| formula | space group | system | method | shear modulus G [GPa] | Young's modulus [GPa] | expt. |
|---|---|---|---|---|---|---|
| rhombohedral In1 Ni2 O6 Sb1 | #146 | - | r2SCAN+U | 84 | 218 | - |
| orthorhombic B2 Ba1 Ga2 O7 | #63 | - | r2SCAN | 35 | 93 | - |
| orthorhombic Mg1 Te2 Zn1 | #31 | - | r2SCAN+rVV10 | 18 | 47 | - |
| cubic Ca4 Mg1 Pb3 | #229 | - | r2SCAN | 13 | 35 | - |
| orthorhombic perovskite lanthanum vanadite | - | - | r2SCAN | 73 | 194 | - |
| RaB6 | Pm-3m | - | r2SCAN | 141 | 320 | - |
| orthorhombic B2 Ir3 | #43 | - | r2SCAN | 87 | 238 | - |
| Na2In3Ge | P3m1 | - | r2SCAN | 19 | 48 | - |
| orthorhombic K2 O2 Zn1 | #72 | - | r2SCAN | 15 | 40 | - |
| In2Ti2O7 | Fd-3m | - | r2SCAN+U | 70.1 | 189 | - |
| trigonal C2 Ga2 Ta1 V3 | #156 | - | r2SCAN | 126 | 309 | - |
| hexagonal Nb3 Te4 | #176 | - | r2SCAN | 39 | 97 | - |
| triclinic C4 Hf1 Zr4 | #2 | - | r2SCAN | 140 | 337 | - |
| tetragonal Cd2 Cu1 In1 Se4 | #121 | - | r2SCAN | 19 | 50 | - |
| rock-salt SnSb | Fm-3m | - | r2SCAN+rVV10 | 33 | 83 | - |
| Ag3Au2Sn | R32 | - | r2SCAN | 19 | 55 | - |
| tetragonal Hf5 Si4 V1 | #83 | - | r2SCAN | 110 | 265 | - |
| tetragonal Ba1 Mg4 Pb2 | #136 | spin-restricted | r2SCAN | 20.2 | 51.4 | - |
| Cd2GeSe4 | I-4 | - | r2SCAN+rVV10 | 18 | 47 | - |
| hexagonal aluminum antimonide | #194 | - | r2SCAN+rVV10 | 25 | 67 | AlSb (F-43m): shear modulus = 32.5 GPa (isotropic average), Young's modulus = 83 GPa (polycrystal, 298 K) |
| cubic O7 Sc2 Ti2 | #227 | - | r2SCAN | 107 | 275 | - |
| cubic As1 Hf1 | #198 | - | r2SCAN | 80 | 202 | - |
| Pd5Ag4 | I4/mmm | - | r2SCAN | 46 | 126 | - |
| hexagonal strontium digallide | #191 | - | r2SCAN | 37 | 88 | - |